Al3CuP2S2 (No. 31); DFT-r2SCAN; average volume per atom 19.4 A^3/atom
Li5OBr3 (Immm); DFT-PBEsol; heat of formation -1.65 eV/atom
BaHfSe3 (No. 62); r²SCAN+rVV10; magnetization M 0.00 μB per atom
O3Sc2 (No. 164); DFT-HSE06; magnetization M 0.00 μB per atom
CaLiP (No. 194); r²SCAN+rVV10; minimum optical phonon frequency at q = 0 108 cm⁻¹; wavenumber of the highest vibrational mode at the Brillouin zone center with TO–LO splitting 502 cm⁻¹; average frequency of the IR-active modes 119 cm⁻¹
AlAuMg (No. 62); DFT-r2SCAN; magnetization M 0.00 μB per atom
Mo2OsB2 (Pnnm); PBEsol, Reuss's bound at 300 K; PBEsol Reuss bulk modulus KR at 300 K 330.9 GPa
La3Y2C (P63/mmc); DFT-r2SCAN; heat of formation -0.18 eV/atom
BiCl2O2Y (No. 11); r²SCAN+D4; heat of formation -2.50 eV/atom
Cl2NZr2 (No. 164); r²SCAN+rVV10; heat of formation -2.04 eV/atom
CoGe3La (No. 107); DFT-r2SCAN; bulk resistivity at room temperature 26.4 μΩ cm
NaCl-type IK; r²SCAN+rVV10; dn_avg/dP 31.30 10⁻³ per GPa; maximum stress-optic constant C 8.36 per TPa; highest AO figure of merit for longitudinal acoustic waves 18.4 10⁻¹⁵ s³/kg; max. Brillouin FOM (n⁷p²/ρv) 185.2 10⁻⁹ m² s/kg